First-principles data

the reactant complex of the gas-phase ligand exchange WCl5 + Al(C2H5)3 → W(C2H5)Cl4 + Al(C2H5)2Cl (doublet) was studied in ωB97X-D3(BJ), where its net spin population on the first reactant's atoms equals 0.98.